* A15 V3Ge (Pm-3n), Be substituting for Ge, 1 in 8: DFT (r2SCAN) lattice constant a 4.721 Å, mean distance from the doped site to its 12 nearest neighbours 2.587 Å, change in volume per atom -0.952 %